Calculated properties

Q: What does r2SCAN meta-GGA give for copper at the coincidence-lattice interface of iridium (111) with the (0001) face of β-phase Si3N4 (one impurity atom per 1.60 nm², near-coincidence match of 25:3 surface cells, in-plane rotation 30°, misfit accommodated by straining Si3N4 3.2% and 3.2%) (remark: not checked against measurements; an idealized interface, with no sites tried inside the Si3N4; may not be fully relaxed)?
A: The E_seg^FS, solute from a bulk substitutional site in Ir to the Ir fracture surface (negative = binding) is -0.34 eV.

Task: estimate the r2SCAN meta-GGA result for O at the Ir(111)/TiN(001) coincidence interface (one impurity atom per 1.02 nm², near-coincidence match of 16:11 surface cells, in-plane rotation 4.3°, misfit accommodated by straining TiN 3.6% and 0.3%) (remark: not checked against measurements; an idealized interface, with no sites tried inside the TiN).
Answer: E_seg,FS (solute, bulk Ir substitutional site to TiN fracture surface, negative if bound) -5.00 eV

Task: estimate the r2SCAN meta-GGA result for Co segregant at the O-terminated Ir(111)/SiO2(0001) coincidence interface (SiO2 as α-quartz) (one impurity atom per 0.83 nm², near-coincidence match of 13:4 surface cells, in-plane rotation 13.9°, misfit accommodated by straining SiO2 -0.4% and -0.4%) (remark: not checked against measurements; an idealized interface, with no sites tried inside the SiO2; the partner has distorted; the fracture surfaces are metastable; the bare oxygen-rich face may have a lower form).
Answer: E_seg^FS, solute from a bulk substitutional site in Ir to the Ir fracture surface (negative = binding) -0.38 eV

Task: estimate the r2SCAN meta-GGA result for Cl at the Ir Σ11 (113) symmetric tilt GB with [1-10] tilt axis (fcc) (one solute per 0.86 nm² of boundary area) (remark: not checked against measurements).
Answer: E_seg^FS (substitutional site in bulk Ir → as-cleaved surface site, negative = bound) -6.47 eV

Task: estimate the r2SCAN meta-GGA result for S at the coincidence interface of Ir(111) with Si-terminated 3C-SiC(111) (one solute atom per 0.77 nm², matched at 4:3 surface cells, rotated by 30°, SiC strained by 1.9% and 1.9%) (remark: not checked against measurements; an idealized interface, with no sites tried inside the SiC; the conductor would break within itself first; includes a transfer of charge that parted faces wouldn't have).
Answer: E_seg,FS (solute, bulk Ir substitutional site to SiC fracture surface, negative if bound) -4.80 eV

Q: What does r2SCAN meta-GGA give for S at the coincidence interface of Ir(111) with bcc Ta(110) (one solute atom per 0.77 nm², matched at 6:5 surface cells, rotated by 19.5°, Ta strained by 0.8% and -1.3%) (remark: not checked against measurements; an idealized interface, with no sites tried inside the Ta; the conductor would break within itself first)?
A: The E_seg^FS, solute from a bulk substitutional site in Ir to the Ir fracture surface (negative = binding) is -5.02 eV.